DFT results

Crystal	Symmetry	Case	Functional	E_vac − EF [eV]
ScHf4Zn5	P4/mmm	(110) surface, 6.9 Å film	HSE06	4.28
WIr	-	(110) film, about 8 Å thick	PBEsol	4.63
calcium lanthanum silicide (CaLaSi₂)	-	(001) film, ≈13-Å-thick layer, indices in the ordered crystal's lattice basis	WC	3.76
scandium hafnium germanide (Sc₂HfGe₂)	No. 127	(100) surface plane, 10.7 Å slab	AM05	3.06